First-principles data

## gaseous VBr4, name: vanadium tetrabromide
G0W0@ωB97X-D3(BJ)//ωB97X-D3(BJ) results
remark: not checked against measurements
binding energy of occupied level 13, counted from the highest, with levels of like energy grouped: 24.6 eV